Simulation summary

formula, space group, functional, remark, enthalpy of mixing ΔH_mix from the Imma end members SrHfO₃ and SrZrO₃ [meV per atom]
Sr₂HfZrO₆, C2/m, GGA-PBEsol, doubtful: it includes the strain energy of another functional's geometry, 0.179